Simulation summary

We ran SOGGA on Cd₂GeSiSb₄ in I4̄, tetragonal and found that its V/N is 30.1 Å3/atom.
We ran TM on MgScNO in P4/mmm, tetragonal and found that its V/N is 10.6 Å3/atom.
When In2BNP2 in Cm is calculated with HSE06 hybrid DFT, the V/N is 16.9 Å3/atom.
We ran GGA-PBEsol on Ti₃TaNb₂W₃Al₃ in Imm2, orthorhombic ((001)-plane biaxial strain: +1%) and found that its V/N is 16.2 Å3/atom.
We ran r2SCAN meta-GGA on Cs₂KAlCl₆ in Fm3̄m, cubic and found that its V/N is 30.1 Å3/atom.
We ran rVV10 on SbInSe₂Te in Cm, monoclinic and found that its V/N is 29.4 Å3/atom.
We ran MACE-MPA-0 (machine-learned potential) on MgAs₂O₄ in C2/m, monoclinic and found that its V/N is 15.6 Å3/atom.
We ran GGA-PBEsol on antiperovskite Co₃MgC and found that its V/N is 10.4 Å3/atom.